[MS-PBEl] Ba1 In2 Te4 (space group No. 125), (100) surface, 12.7 Å film: electron affinity = 4.0 eV
[LDA] Ba2CoN2, (001) film, about 13 Å thick (on the ordered crystal's own axes), with C for the outermost N: electron affinity = 2.4 eV